DFT results

[PBEsol] trigonal Hg2SeTe (P3m1, No. 156), (11-20) face, 11.2 Å thick layer: valence band maximum below the vacuum level = 5.13 eV
[PBEsol] monoclinic GeS3Sn (P2_1/c, No. 14), 2D sheet, 1 monolayer: valence band maximum below the vacuum level = 5.53 eV